formula, space group, case, theory, remark, result
Sc5Bi4Se, I4/mmm, -, MACE-MPA-0 (machine-learned potential), without LO-TO splitting, highest zone-center phonon frequency 198 cm-1
BSi2As(110) surface, I-42d, film 5.4 angstroms in thickness, r2SCAN, -, surface energy 1.6 J/m2
PdNi2(100) surface, Immm, film 5.2 angstroms in thickness, PBEsol, -, mean distance to the nearest neighbour 2.445 Å; distance between the film's outermost nuclei 3.912 Å; shortest distance between two atoms 2.422 Å
Sc4Bi2O(100) surface, I4/mmm, film 4.3 angstroms in thickness, LDA, -, density of states within about 0.2 eV of the Fermi level 1.706 states/eV per atom
BaCaAg2SeTeF2, Imm2, -, SevenNet-l3i5 (machine-learned potential), -, bulk modulus 44 GPa
BaCaAu10, Pmmm, "neutral interstitial gold, calculated in a cell of 24 atoms", r2SCAN, -, largest shift of a host atom 0.526 Å
Sc6AlN7(100) surface, C2/m, film 9.8 angstroms in thickness, r2SCAN, -, surface energy 2.0 J/m2
Zr4AuIn3, P4/mmm, -, HISS, -, density of states within about 0.4 eV of the Fermi level 0.487 states/eV per atom
Ba2HfO4(001) surface, I4/mmm, film 6.7 angstroms in thickness, r2SCAN, -, ionization energy 3.8 eV
Sc2Te3, P-1, "neutral scandium vacancy (site 1 of 2), calculated in a cell of 30 atoms", r2SCAN, -, mean outward shift of the defect site's first shell of neighbours -0.163 Å; largest shift of a host atom 0.809 Å
γ-MoC, -, "phosphorus substitutional on carbon, 1 of 18 replaced", GAM, -, density of states within about 0.4 eV of the Fermi level 0.238 states/eV per atom
VNiGa, P-6m2, -, PBEsol, -, elastic constant C13 111.8 GPa; elastic constant C33 261.5 GPa; elastic constant C44 64.24 GPa; Poisson's ratio (Hill average) 0.319; longitudinal speed of sound in a polycrystal 5.973 km/s; transverse speed of sound in a polycrystal 3.077 km/s
Nb3V2CN4, P3m1, "neutral niobium vacancy (site 3 of 3), 40-atom simulation cell, with respect to the elemental phases", LDA, doubtful: it includes the strain energy of another functional's geometry, formation energy 4.5 eV
HgTe, F-43m, -, SG4, -, computed gap between filled and empty levels 0.000 eV
TiTa5C3, R3, "neutral titanium vacancy, 36-atom simulation cell, with respect to the elemental phases", r²SCAN+D3(BJ), -, formation energy 5.9 eV
In3AlSb4(11-20) surface, P3m1, film 11.3 angstroms in thickness, r²SCAN+rVV10, -, computed band gap 1.1 eV
Zr5Se4(110) surface, I4/m, film 14.6 angstroms in thickness, r2SCAN, -, surface energy 0.6 J/m2
Co2Al, Cmmm, "(100) surface, 4.0 Å film", PBEsol, -, surface energy 2.4 J/m2
La3Pt2NiIn3(10-10) surface, P-62m, film 6.6 angstroms in thickness, PET-OMat-S (machine-learned potential), -, surface energy 0.9 J/m2
Zn3Si2GeP6, C2, -, PBEsol, -, mean electron effective mass 0.20 m_e
Ti2CSb(11-20) surface, P63/mmc, film 8.0 angstroms in thickness, HSE06, -, computed band gap 0.0 eV
BaSrHfSe4, Pm, -, r2SCAN, -, formation energy -2.0 eV/atom
InGa3N2As2(11-20) surface, R3m, film 7.2 angstroms in thickness, HSE06, -, ionization energy 5.2 eV
Nb3WSe8, Cm, -, r²SCAN+D3(BJ), -, formation energy -0.9 eV/atom